[r2SCAN ΔSCF on r2SCAN+rVV10 geometries] pristine Rh(111), Cl atom (in Cl2Ti; bonded to Ti, and to Rh of the surface; one of 2 alike) of the adsorbed product of the step TiCl3* → TiCl2* + Cl* (earlier: TiCl4 dissociates at its bond to Cl), surface coverage 1.01 nm⁻² (remark: its lab check passed, but had no case like this; the product may have lower forms): EB(Cl 2p3/2) (EF = 0, calibrated to one experimental line) = 198.45 eV
[ωB97M-V/SMD//B3LYP-D4] cleavage of the Si–O bond in Si(OH)₃-OH by aqueous H₃PO₄, 4 additional explicit water molecules, 1 M etchant, associative pathway, not the lowest path found (remark: this method missed its lab check): largest free energy barrier at 25 °C measured from the reactants or any preceding minimum = 69.7 kJ mol⁻¹
[harmonic transition-state theory on RPBE//rev-vdW-DF2] the reaction IrF6* → IrF5* + F* on Al/Ir-terminated IrAl(110) precovered with 2.9 CH3CH(CH2)CH3 per nm², 1.02 nm² cell (remark: any barrier to entering the layer is left out; may be too fast, as any rise to the separated fragments isn't counted): log10 of the reactive sticking probability at 300 °C, assuming no blocking by the layer = 0.0
[RPBE on r2SCAN geometries] NiSi₂ in Fm3̄m, vacancy-assisted rhodium migration, Ni-substitutional, in a pair with V_Ni, rich limits at Δμi = 0 or zero vacancy formation energy, whichever is reached first, without other compounds (remark: the same calculation in r2SCAN missed its lab check; an upper bound; diffusion in real samples may be far faster): activation energy of diffusion with equilibrium vacancies, Ni-rich = 5.80 eV, activation energy of diffusion with equilibrium vacancies, Si-rich = 4.86 eV
[RPBE] Mg diffusion in bulk fcc Cu (remark: the same calculation in r2SCAN missed its lab check): activation energy for diffusion (including any defect formation energy) = 1.54 eV
[LAK on r2SCAN geometries] In-Ga-O in the amorphous phase (In:Ga at. ratio 1:5), O atom (bonded to 1 In and 2 Ga; 3.74 Å from the defect) at interstitial H (charge -1; as a hydroxyl; nearest metals Ga at 2.4 Å, Ga at 2.7 Å, In at 2.7 Å, Ga at 2.8 Å and In at 3.2 Å) (remark: such values missed their lab check; a learned potential made the glass; it may ionize in a larger cell; metals trap two of the electrons, and in HSE06 such forms are almost never as stable as charge +1): ¹⁷O NMR quadrupolar coupling parameter C_Q = 5.51 MHz
[r²SCAN] zinc-blende GaAs in F-43m, S on As's site next to Sn on Ga's site, charge 0, atom: S with 3 Ga at 2.36 to 2.37 Å, part of the defect: QTAIM atomic charge of S in the ground state = -0.91 e
[r²SCAN] Ti in P6₃/mmc, sulfur interstitial defect, most favorable position, S 6-fold coordinated by Ti (remark: rough, from a coarse k-mesh): relaxation volume = 19.6 Å3
[HSE06 ΔSCF] Al₂SiO₅-on-GaN heterostructure with (0001) substrate orientation, N atom (bonded to 1 Si at 1.89 Å and 3 Ga at 1.97 to 1.98 Å; bonded to the added Si; 1.6 Å into the GaN from the interface at the Ga face (0001) of GaN) at a Ga dangling bond (backed by three N) with Si in place of the Ga (charge 0; 0.7 Å into the GaN from the interface at the Ga face (0001) of GaN) in a stack (remark: atoms' shifts narrowly missed their lab check; one small model of the interface): defect-induced shift in the N 1s binding energy of the same atom = 0.14 eV
[r2SCAN+rVV10] amorphous InGaZnO₄ surface model (OH coverage = 6.9 nm⁻²), band of the bend of OH bonded to Ga and In (the lower in wavenumber of 2 such; one mode per cell) at the reacting site after the step O-H* + Si(OEt)4 → O-Si(OEt)3* + EtOH, supercell cross-section 1.2 nm² (remark: such values missed their lab check in r2SCAN+rVV10; one small patch, and a learned potential made the glass; the product may have lower forms; less sure, as it couples to atoms that were held): harmonic frequency ω = 442 1/cm, harmonic frequency ω of the deuterated analog (D for H) = 344 1/cm
[r2SCAN molecular dynamics] (110)-oriented aluminum with 13.3 × 10¹⁴ chlorine atoms/cm² added to its bare surface, recoil ejection of AlCl from the surface, kick along the outward normal to the group fragment of 1 Al and 1 Cl as a whole with ligands that it shared with its neighbours, which has 6 Al-Al and 1 Cl-Al bonds to the surface and whose Al lies 5.69 Å below the highest atom, 0.90 nm² cell at 0 K, one trajectory after a recoil of 6.039 eV, the departing fragment being the kicked atoms with any ligands that hung on them, less any that have broken away (remark: may be off, as the trajectory didn't conserve energy well): m_sph of the departing fragment at t = 202.88 fs = 0.00 μ_B, m_sph of the departing fragment at t = 245.74 fs = 0.00 μ_B, m_sph of the departing fragment at t = 311.96 fs = 0.00 μ_B, m_sph of the departing fragment at t = 397.67 fs = 0.00 μ_B, m_sph of the departing fragment at t = 471.69 fs = 0.00 μ_B, m_sph of the departing fragment at t = 534.02 fs = 0.00 μ_B
[r2SCAN on HSE06 geometries] 4H-SiC in P6₃mc, titanium–magnesium complex (Ti(Si)–Mg(Si)), 4H polytype, charge state -1, S = 1/2, both on quasi-cubic Si sites, approximately C1 symmetry: spin population summed over all C atoms = 0.89 electrons, spin population summed over all Mg atoms = 0.05 electrons, spin population summed over all Si atoms = 0.02 electrons, spin population summed over all Ti atoms = 0.04 electrons
[ωB97M-V/C-PCM//B3LYP-D4] aqueous Ge(SiH₃)₃-OH + HCl reaction (Ge–O cleavage, SiGe cluster model), 3 additional explicit water molecules, 1 M preassociated etchant, associative pathway (remark: this method missed its lab check; the change with temperature is unreliable): base-10 logarithm of the per-bond Eyring rate in s⁻¹ at 80 °C and a pre-associated etchant concentration of 1 mol L⁻¹ = 9.2
[RPBE] Sb adatom on Mo(211) (remark: not checked against measurements): E_ads (vs. isolated atom, negative = bound) = -4.473 eV
[LAK on r2SCAN+rVV10 geometries] hexagonal MoTe₂ (2H, P63/mmc) with 12.5% V occupancy of the Mo site (1.6×10²¹ V atoms/cm³), bulk layered material, ordered neutral dopants, lattice constants fixed at pristine r2SCAN+rVV10 values, SOC neglected (remark: not checked against measurements; its carriers are neither clearly free nor bound): total magnetization per dopant atom = 0.93 μ_B, V local moment = 0.78 μ_B, magnetic moment on the ligands of V = -0.23 μ_B
[LC-ωPBE-D3(BJ)/SMD//B3LYP-D4] the aqueous cleavage of the Ge-Ge bond of GeH2(GeH3)-GeH3 (a cluster model of germanium) by OH⁻, 4 further explicit waters, etchant at 1 mol/L, direct path with no adduct (remark: this method missed its lab check; ωB97M-V's barriers for Ge and SiGe are far above those from measured etch rates): largest free energy barrier at 25 °C measured from the reactants or any preceding minimum = 117.6 kJ mol⁻¹, log10 k (Eyring, per bond, k in s⁻¹, 25 °C, 1 M etchant) = -7.8
[r2SCAN ΔSCF on r2SCAN+rVV10 geometries] amorphous SiO2 with 2.1 OSiMe3 and 2.1 OH per nm², O atom (in C5H10O2; bonded to H and C; donating an H bond to O) of reacted tBuCOOH (turned into C6H13O2 (with CH3 from the slab, on Si)), coverage 0.69 per nm² (remark: not checked against measurements; one small patch, and a learned potential made the glass; the surface is metastable, as it has a lower form; other products may be lower): core-level O 1s binding-energy shift (relative to O bonded to H and C in gaseous tBuCOOH) = -2.72 eV, initial-state part of the O 1s shift (relative to O bonded to H and C in gaseous tBuCOOH) = -1.63 eV, final-state (screening) part of the O 1s shift (relative to O bonded to H and C in gaseous tBuCOOH) = -1.09 eV
[PBEsol + SOC + Landauer transport] Cu impurity at the fcc Ir Σ9 (221)[11̄0] symmetric tilt GB, on Ir sites, solute coverage 2.25 atoms/nm² (remark: the same calculation in r2SCAN missed its lab check on pure metals' clean boundaries; may not be converged): added area-specific resistance vs. the undoped boundary = 0.034 fΩ m², resistance–area product (RA) = 0.706 fΩ m², R̄ = 56.9 %, Landauer conductance per unit area = 0.8063 ×10¹⁵ S/m²
[TASK] O_i point defect near the interface of a-HfO₂ on a-Al₂O₃, in amorphous Al₂O₃, 0.3 Å from interface 2, coordinated by 2 Al and 1 Hf in charge state 0 and by 2 Al and 1 Hf in charge state -2 (remark: one site in one model; includes a wider rearrangement of the stack; the defect moves or rebonds away from this site; not converged with the cell's size; the same calculation in HSE06 missed its lab check): effective correlation energy U_eff at charge state -1 = -0.70 eV
[r²SCAN] Ga atom inserted into amorphous W₆₄B₂₀N₁₆, starting positions at the largest voids, after relaxation, mean over sites (remark: this method missed its lab check; a learned potential made the glass; the glass settled further at some sites; other atoms move most in some hops; single hops understate the barrier to diffusion): lowest single-hop migration barrier = 2.44 eV, saddle-point solution energy of the lowest-barrier hop vs. bulk Ga = 3.01 eV
[HSE06 on r2SCAN geometries] a-InGaZnO (In:Ga:Zn = 1:2:1), O atom (bonded to 2 In and 1 Zn; 3.14 Å from the defect) at interstitial H (charge -1; as H on metal; nearest metals Zn at 1.7 Å, Ga at 1.9 Å, Zn at 2.4 Å, Ga at 2.5 Å and In at 3.4 Å) (remark: such values missed their lab check; a learned potential made the glass; usually not the lowest form at this charge): ¹⁷O NMR quadrupolar coupling parameter C_Q = -4.11 MHz
[ωB97M-V/SMD//B3LYP-D4] the aqueous cleavage of the W-O bond of WO2(OH)-OWO2OH (a cluster model of WO3) by HF2⁻, 3 further explicit waters, etchant at 1 mol/L, a path on which the metal first binds the new group (remark: this method missed its lab check; the metal has fewer neighbors than in many solids, so may react far more easily than its film; the metal may hold too few waters; ωB97M-V's barriers on metals are below measured ones; forms with a further bridge, which can be much lower, were left out): ΔE‡_elec(gas) contribution to ΔG‡ (25 °C) = 61.5 kJ mol⁻¹, ΔΔG‡_solv (continuum model, 25 °C) = 1.0 kJ mol⁻¹, zero-point vibrational energy (ZPVE) contribution to the Gibbs energy of activation at 25 °C = -6.7 kJ mol⁻¹, thermal enthalpy term ΔH‡_therm of the Gibbs energy of activation at 25 °C = 0.0 kJ mol⁻¹, −TΔS contribution to ΔG‡ at 25 °C = -3.1 kJ mol⁻¹
[LAK on r2SCAN geometries] In-Zn-O in the amorphous phase (In:Zn at. ratio 1:3), Zn atom (neighbours O at 1.92, 1.95 and 2.03 Å; H at 1.75 Å; nearest metal Zn at 2.96 Å; 1.75 Å from the defect) at an O vacancy holding one H (charge +1; as H on metal; the missing O was bonded to 4 Zn; nearest metals Zn at 1.9 Å, Zn at 2.0 Å, Zn at 2.1 Å, Zn at 2.7 Å and Zn at 3.4 Å) (remark: such values missed their lab check; a learned potential made the glass): ⁶⁷Zn NQCC (C_Q) = -20.2 MHz, asymmetry parameter of the nuclear quadrupole interaction = 0.25
[ωB97M-V//r2SCAN+rVV10] Ta(NtBu)(NEt2)3 adsorbed on bare GaN(10-10), molecular adsorbate, areal density 0.55 nm⁻² (remark: not checked against measurements; partly dissociated, with a bond stretched by over 18%): electronic adsorption energy ΔE_ads, exothermic negative = -4.06 eV